Computed values

HfMnSi<sub>2</sub> (Pmn2<sub>1</sub>) by PET-OMat-S (machine-learned potential) -> B<sub>0</sub> 148 GPa
BaHfZn<sub>2</sub> (P4/mmm), -1% uniaxial strain along [110] by PBEsol -> atomic volume 22.4 A^3/atom
InBNP (P3m1) by r2SCAN+rVV10 -> electronic DOS in a window of about ±0.2 eV centered on the Fermi energy 0.338 states/eV per atom
InGaP<sub>2</sub> (P3m1), -2.25% biaxial strain in the (10-10) plane by PBE -> calculated bandgap 0.59 eV [experimental value: unstrained Ga0.5In0.5P (alloy, F-43m): band gap = 1.9 eV (298 K, direct, disordered, lattice-matched to GaAs, spectroscopic ellipsometry)]